Calculated properties

Within r²SCAN, B2MnMo2 (Immm, orthorhombic) is found to have an unscreened free-carrier plasma energy ħω_p of 4.69 eV, a minimum principal-axis bare plasma energy ħω_p,min of 4.48 eV, a solar absorptivity of the opaque material of 41 %, a visible transmittance T_vis at a film thickness of 10 nm of 19 %, a hyperbolic window width of 0.00 eV and a ⟨ε2^inter⟩ (800–2500 nm) of 38.

Within r²SCAN, MgScSn4 (I4/mcm, tetragonal) is found to have an unscreened free-carrier plasma energy ħω_p of 4.66 eV, a minimum principal-axis bare plasma energy ħω_p,min of 3.55 eV, a lowest plasmon energy of 13.62 eV, a plasmonic quality factor −ε1/ε2 at 633 nm of 0.29, a solar absorptivity of the opaque material of 33 % and a visible transmittance T_vis at a film thickness of 10 nm of 22 %.